Calculated properties

[r²SCAN] AlB2-type ScB2 (space group P6/mmm), neutral B vacancy, B-rich: defect formation enthalpy ΔH_f = 3.5 eV
[r2SCAN with HSE06 band edges] Ag2 Ge1 O3 (space group P2_12_12_1), F substitutional on O (F(O)), at (0.15, 0.92, 0.96), Wyckoff 4a: ε(+1/0) − E_v = 1.23 eV, E_c − ε(+1/0) = 0.08 eV
[r²SCAN] (101) Ba1 Mn1 Pr2 S5 surface (space group I4/mcm), outermost layer a half layer of S, subsurface S and Pr, from the bulk band edges (remark: 4f levels left out): VBM depth below vacuum = 5.5 eV
[r2SCAN+rVV10] Mn0.133Ga0.867Sb (space group F-43m), substitutionally disordered alloy: average Ga–Sb bond length = 2.64 Å, average Mn–Sb bond length = 2.67 Å